Computed values

r2SCAN+SOC gives ReSSe (C2/m) a density of states within about 0.2 eV of the Fermi level of 0.769 states/eV per atom.
HSE06 predicts that orthorhombic Co2RhAl3 (Cmmm) (cell parameters taken from Ru2RhAl3) has a density of states within about 0.2 eV of the Fermi level of 0.229 states/eV per atom.
revTPSS predicts that cubic NbFe2In (Fm-3m) (+2% equibiaxial strain in (110)) has a density of states within about 0.2 eV of the Fermi level of 0.264 states/eV per atom, a mean Fermi velocity of 1.420 10⁵ m/s, an energy relative to the unstrained cell of 12.68 meV/atom and a mean in-plane stress, positive in tension of 7.333 GPa.
N12 gives orthorhombic La2PdSi (Amm2) (cell parameters taken from La2CuSi) a density of states within about 0.2 eV of the Fermi level of 0.888 states/eV per atom and a mean Fermi velocity of 2.023 10⁵ m/s.
HSE06 predicts that hexagonal CaAuGe (P-6m2) (cell parameters taken from BaAuGe) has a density of states within about 0.2 eV of the Fermi level of 0.404 states/eV per atom and a mean Fermi velocity of 7.695 10⁵ m/s.
HSE06 predicts that δ′-NbN (P63/mmc) (-0.5% biaxial strain in the (11-20) plane) has a density of states within about 0.2 eV of the Fermi level of 0.128 states/eV per atom, an energy relative to the unstrained cell of 1.229 meV/atom and a mean in-plane stress, positive in tension of -3.755 GPa.
HSE06 predicts that orthorhombic In2Te (Cmcm) (+2% equibiaxial strain in (100)) has a density of states within about 0.2 eV of the Fermi level of 0.273 states/eV per atom, an energy relative to the unstrained cell of 3.378 meV/atom and a mean in-plane stress, positive in tension of 0.868 GPa.
PBEsol predicts that silver (-1% [110] uniaxial strain) has a density of states within about 0.2 eV of the Fermi level of 0.262 states/eV per atom, a mean Fermi velocity of 14.20 10⁵ m/s, a Drude plasma energy (mean over directions) of 9.240 eV, a resistivity times mean free path, ρλ (mean over directions) of 8.296 10⁻¹⁶ Ω m², an energy relative to the unstrained cell of 0.141 meV/atom and a uniaxial stress, positive in tension of -0.909 GPa. When unstrained Ag (Fm-3m) is measured, the plasma energy is 9 eV.
SCAN predicts that hexagonal CaYPd4Zn2 (P-6m2) has a density of states within about 0.2 eV of the Fermi level of 0.379 states/eV per atom.
mBEEF gives Co4CuAgAl2 (Cmmm) a density of states within about 0.2 eV of the Fermi level of 0.350 states/eV per atom, a spin polarisation near the Fermi level of 2.85 % and a largest spin moment on one atom of 1.559 μB.
r2SCAN gives rhombohedral Rh5Pb (R32) a density of states within about 0.2 eV of the Fermi level of 1.647 states/eV per atom, a shear modulus (Hill average) of 55.84 GPa, a Young's modulus (Hill average) of 154.6 GPa, an elastic constant C11 of 313.7 GPa, an elastic constant C12 of 177.6 GPa and an elastic constant C13 of 168.7 GPa.
r2SCAN+rVV10 predicts that FeNiCu2 (P4mm) has a density of states within about 0.2 eV of the Fermi level of 0.523 states/eV per atom, a mean Fermi velocity of 5.061 10⁵ m/s, a spin polarisation near the Fermi level of -48.72 % and a largest spin moment on one atom of 2.961 μB.